Simulation summary

crystal  symmetry  case  method  remark  formation energy [eV]
orthorhombic GaAlPSb  #25  neutral Cu interstitial, 32-atom host supercell, chemical potentials taken from the elemental phases  DFT (PBE)  doubtful: it includes the strain energy of another functional's geometry  1.7
trigonal Ti3AlN4  #156  neutral Al vacancy defect, 32-atom host supercell, chemical potentials taken from the elemental phases  PET-MAD-S 1.6 (machine-learned potential)  -  3.1
stannite-type CZTSe  -  neutral Cu-on-Sn antisite, 32-atom host supercell, chemical potentials taken from the elemental phases  DFT (PBE)  -  1.1
orthorhombic Sn3GeO8  #65  neutral O vacancy defect (site 1 of 3), 24-atom host supercell, chemical potentials taken from the elemental phases  DFT (r2SCAN)  doubtful: it includes the strain energy of another functional's geometry  4.5
HfPtSe4  P-3m1  neutral Cu interstitial, 24-atom cell, from the pure elements  DFT (LDA)  doubtful: it includes the strain energy of another functional's geometry  0.2
orthorhombic SnGeSi2O8  #35  neutral Sn-on-Si antisite (site 1 of 2), 24-atom host supercell, chemical potentials taken from the elemental phases  DFT (PBE)  doubtful: it includes the strain energy of another functional's geometry  5.2
monoclinic GeSi9C4  #8  neutral Si vacancy defect (site 5 of 9), 42-atom host supercell, chemical potentials taken from the elemental phases  DFT (r2SCAN)  -  1.9
trigonal Ge4SiC  #156  neutral C vacancy defect, 24-atom host supercell, chemical potentials taken from the elemental phases  DFT (PBE)  -  -1.2
hexagonal Nb3Te4  #176  neutral Te vacancy defect (6-fold site), 28-atom supercell, Nb-rich conditions  DFT (r2SCAN)  -  1.9
hexagonal WTaN2  #187  neutral N self-interstitial, 36-atom host supercell, chemical potentials taken from the elemental phases  DFT (r2SCAN)  -  3.4
nickel gallium sulfide  -  neutral Ga vacancy defect in a sheet, 28-atom host supercell, chemical potentials taken from the elemental phases  DFT (PBE)  -  2.7
monoclinic GeSi4  #5  neutral Si self-interstitial, 30-atom supercell, Ge-rich conditions  DFT (PBEsol)  -  3.4